Formula; Space group; Theory; Remark; Formation energy per atom [eV/atom]
Cs2AgCuBr3Cl3; Fmm2, no. 42; DFT (PBEsol); -; -1.13
Ni2Pt2Al5Si3; Fmm2, no. 42; OFR2; doubtful: it includes the strain energy of another functional's geometry; -0.65
Bi2SSeI2; Pm, no. 6; rVV10; -; -0.62
Fe2Pd2Ni3Pt3; P1; DFT (PBEsol); -; -0.10
Al4NPAs2; I-42m, no. 121; WC; doubtful: it includes the strain energy of another functional's geometry; -0.60
ScTiAg4; P4/mmm; HSE06 hybrid DFT; doubtful: it includes the strain energy of another functional's geometry; -0.12
2H-MoSSe; -; SCAN; doubtful: it includes the strain energy of another functional's geometry; -0.82
SnGeBi2Se5; Cm; DFT (PBEsol); -; -0.32
MoCoP; Pnma, no. 62; HSE06 hybrid DFT; doubtful: it includes the strain energy of another functional's geometry; -0.47
La2RuSi; R3m, no. 160; HSE06 hybrid DFT; doubtful: it includes the strain energy of another functional's geometry; -0.62
HfZrTiSe6; Cm, no. 8; rev-vdW-DF2; -; -1.27
TiRuRhAl; F-43m, no. 216; r2SCAN meta-GGA; -; -1.06
Sr2PtZn; Amm2, no. 38; DFT (PBEsol); -; -0.54
CeCoGeH; P4/nmm; r2SCAN meta-GGA; -; -0.60
NpPd2Si2; I4/mmm; r2SCAN meta-GGA; not the ground state; -0.81
MnPd3Pt2; C2, no. 5; PET-OMat-S (machine-learned potential); not the ground state; -0.21
Ba3SrSn2O8; Amm2, no. 38; PBEsol+D3; doubtful: it includes the strain energy of another functional's geometry; -2.67
Y4CTe2; C2/m, no. 12; vdW-DF-cx; doubtful: it includes the strain energy of another functional's geometry; -1.02
Zr6N5; C2/m; r2SCAN meta-GGA; -; -1.80
Mg3PdIn; C2/m, no. 12; SevenNet-l3i5 (machine-learned potential); -; -0.33
Ti2Ga3; P4/m, no. 83; r2SCAN+SOC; doubtful: it includes the strain energy of another functional's geometry; -0.51
Rh2Al5; P63/mmc; rev-vdW-DF2; doubtful: it includes the strain energy of another functional's geometry; -0.67
PtCoAl3; P21/m, no. 11; DFT (PBEsol); -; -0.71
Ag4Hg2SiGeS2Te6; Cm; DFT (PBEsol); -; -0.11